Simulation summary

formula  space group  system  method  VBM depth below vacuum [eV]
alpha-cristobalite-like carbon dioxide  P41212  (100) surface plane, t_film = 8.0 Å  PBE0@PBE  9.80